DFT results

PBEsol gives the strontium lead telluride Sr<sub>3</sub>PbTe<sub>4</sub> in Pm-3m a hole mass (harmonic mean over directions) of 0.379 m_e, a shear modulus (Hill average) of 21.05 GPa, a Young's modulus (Hill average) of 53.13 GPa, a highest zone-centre vibration of the computed cell of 132.6 cm⁻¹, a Poisson's ratio (Hill average) of 0.262 and a longitudinal speed of sound in a polycrystal of 3.380 km/s. LDA predicts that ordered Sc<sub>0.5</sub>Al<sub>0.5</sub>N in P-4m2 (ε<sub>biax</sub> = +1.5% in the (100) plane, all other strains zero) has a hole mass (harmonic mean over directions) of 1.882 m_e. TPSS gives zinc-blende InP in F-43m (-1.2% uniaxial strain along [110]) a hole mass (harmonic mean over directions) of 0.118 m_e. As measured, unstrained InP (F-43m) has a hole mass of 0.56 m_e (300 K). PBEsol predicts that YInN2 in P-4m2 has a hole mass (harmonic mean over directions) of 0.992 m_e, a shear modulus (Hill average) of 33.24 GPa, a Young's modulus (Hill average) of 91.47 GPa, an elastic constant C11 of 198.3 GPa and an elastic constant C12 of 70.20 GPa. PBEsol predicts that ordered Sn<sub>0.5</sub>Si<sub>0.5</sub>O<sub>2</sub> in I-4 (-3.6% [001] uniaxial strain) (remark: doubtful) has a hole mass (harmonic mean over directions) of 4.230 m_e. PBE+D3 gives wurtzite CdS in P63mc (at 3 GPa) a hole mass (harmonic mean over directions) of 0.357 m_e. Experiment gives CdS (wurtzite, P63mc) at ambient pressure a hole mass of 0.8 m_e. WC predicts that CuAu-type In<sub>0.5</sub>Ga<sub>0.5</sub>P has a hole mass (harmonic mean over directions) of 0.172 m_e. PBEsol gives zinc-blende BP in F-43m a hole mass (harmonic mean over directions) of 0.278 m_e. PBE gives CCaN<sub>2</sub> in R-3m (pressurized to 4 GPa) a hole mass (harmonic mean over directions) of 0.824 m_e. PBEsol predicts that CO<sub>2</sub> in I-42d (remark: doubtful) has a hole mass (harmonic mean over directions) of 1.605 m_e. PBEsol predicts that T2-Al<sub>2</sub>C<sub>2</sub>Mg (pressurized to 2 GPa) has a hole mass (harmonic mean over directions) of 0.610 m_e. LDA gives rock-salt BaTe in Fm-3m a hole mass (harmonic mean over directions) of 0.334 m_e.